DFT results

InGaZnO4 in a low-density amorphous state at 5.53 g/cm³, O atom (neighbours Ga at 1.82 Å (which has 4 O), Zn at 1.89 Å (4 O), Zn at 1.90 Å (5 O)), pristine, quenched model 6 by r²SCAN ΔSCF (remark: not checked against measurements; a learned potential made the glass) => core-level O 1s binding-energy shift (relative to its element's mean in the defect-free film) -0.31 eV